First-principles data

OH-terminated SiO₂(101) (α-cristobalite, single silanols, 4.9 OH nm⁻²), etch step (*O)3HfF + HF(g) + H2O(g) → (*O)2HfF2···*OH + H2O(g) (HF adding across the Hf-O back bond, with H2O as the proton's relay; Hf in place of the reacting Si atom), in-plane cell area of 1.63 nm² / rev-vdW-DF2//r2SCAN+rVV10 (remark: not checked against measurements) / reaction energy (from the separated reactants to the separated products) -0.88 eV / reaction energy (from the separated reactants to the separated products, at the best site found) -1.25 eV / reaction energy (from the separated reactants to the adsorbed products, before desorption) -1.70 eV
electron-induced loss of a singly charged iodine cation from gas-phase InH₂I leaving neutral InH₂ and 2 free electrons / PBE0-D3(BJ)//ωB97X-D3(BJ) (remark: not checked against measurements) / thermochemical threshold energy at 0 K 13.42 eV
aqueous cleavage of the In-O bond of In(OH)2(H2O)-OZn(OH)(H2O)2 (a cluster model of an oxide of In, Ga, Zn or Sn, such as IGZO or ITO) by HF with H3O⁺, explicit solvation by 3 extra waters, 1 molar etchant in preassociated form, bond from metal to entering group formed first / ωB97M-V/C-PCM//B3LYP-D4 (remark: this method missed its lab check; in ωB97M-V/SMD it lies below a neighboring minimum, so is no barrier from that side; includes the metal's uptake of water; the metal may hold too few waters; forms with a further bridge, which can be much lower, were left out) / Gibbs energy of the third transition state relative to the separated reactants (In-O breaks, 25 °C) -99.5 kJ/mol
aluminum film strained to the in-plane lattice constant of bare cubic TaN(100) / DFT (PBEsol) (remark: the same calculation in r2SCAN+rVV10 missed its lab check on wetting; a layer relaxed to another structure in this method; a form with a torn or sheared substrate is lower; a soft, vacancy-free slab, unlike the real crystal; the slab's layers can slide, which moves energies by 0.2 eV) / energy per atom to add monolayer 3 from the unstrained bulk metal 0.14 eV